DFT (r2SCAN) predicts that an In atom (bonded to 5 O; 2.59 Å from the defect) at interstitial H (charge +1; as a hydroxyl; nearest metals In at 2.4 Å, In at 2.6 Å, Ga at 2.8 Å, In at 2.8 Å and In at 3.0 Å) in amorphous In-Ga oxide (In:Ga = 3:1) (remark: not checked against measurements; a learned potential made the glass; includes a lasting rearrangement of the glass; without the cell's charged background, about 0.2 eV higher per unit of positive charge; with the core hole its sign may differ) has an In 1s binding energy shift in the initial-state approximation, relative to the In mean in the pristine film of 0.10 eV and a change in the atom's initial-state In 1s binding energy on introducing the defect of -0.03 eV.